Simulation summary

* scheelite-type yttrium orthovanadate: r²SCAN E_f -3.28 eV per atom
* Sr2HfZrO6 (P21/c): r²SCAN atomic volume 13.8 Å^3/atom
* SiSF2 (Amm2), B on Si's site: the study of a defect (r2SCAN+rVV10, against HSE06's band edges, with one trapped carrier's self-interaction removed) E_form (mid-gap Fermi level, growth conditions favoring the defect) 0.80 eV
* La3SiTe2 (C2/c): r2SCAN+rVV10 mass density 5.92 g/cm^3, decomposition energy ΔEd (compound minus competing phases) 14 meV per atom, cohesive energy Ec 5.31 eV per atom, Fermi-level density of states 0.37 per eV per atom